First-principles data

At the HSE06 level, Hf replacing vanadium (Hf_V) (next to 3 Ge and 7 Si) in Mo2V2Ge3Si5 [Amm2, orthorhombic] (1/6 substitution) shows a substitution energy of 0.60 eV.
According to LDA, Sc3GeN [Cmcm, orthorhombic] has a density of states within about 0.4 eV of the Fermi level of 0.726 states/eV per atom.